| formula | space group | case | method | remark | min. optical phonon freq. at Γ (imag. as negative) [1/cm] |
|---|---|---|---|---|---|
| monoclinic TeS₂ | No. 5 | sheared by +6.75% between the [001] and [010] axes | rVV10 | doubtful: it relaxed to a cell whose proportions differ from the given one's by over 8% | 129.1 |
| trigonal W₃VSi₂C₆ | No. 156 | external pressure of 10 GPa | PET-MAD-S 1.6 (machine-learned potential) | - | 29.92 |